Computed values

Calculations on MgZnO2 (Cmmm, No. 65) with MACE-MPA-0 (machine-learned potential) yield an incompressibility of 104 GPa. Calculations on Si3Ge5 (P-43m, No. 215) with DFT (PBEsol) yield an incompressibility of 78 GPa. With DFT (PBE), we obtain for YScN2 (C2/m) an incompressibility of 172 GPa. With SevenNet-0 (machine-learned potential), we obtain for Cu2NiSn (P2_1/m, No. 11) an incompressibility of 128 GPa. Calculations on SrCa2Hg3 (P-3m1, No. 164) with MACE-MPA-0 (machine-learned potential) yield an incompressibility of 29 GPa. With MACE-MPA-0 (machine-learned potential), we obtain for HfZrTi4N6 (Pm, No. 6) an incompressibility of 252 GPa. Calculations on ZrSnGeSiO8 (I-4, No. 82) with rigid-ion Morse (force field) yield an incompressibility of 217 GPa. Calculations on HfSnGe2Si4O16 (C2, No. 5) with SevenNet-0 (machine-learned potential) yield an incompressibility of 13 GPa. Calculations on Sc5InN6 (Cmmm, No. 65) with MACE-MPA-0 (machine-learned potential) yield an incompressibility of 187 GPa. Calculations on Y2ScIn3N6 (C2, No. 5) with DFT (PBEsol) yield an incompressibility of 177 GPa. With DFT (PBEsol), we obtain for AlInGaPSb2 (C222_1, No. 20) an incompressibility of 57 GPa. Calculations on Sn2Pt2S3Se3Te2 (Pm, No. 6) with MACE-MPA-0 (machine-learned potential) (remark: doubtful: it relaxed to a cell whose proportions differ from the given one's by over 8%) yield an incompressibility of 19 GPa.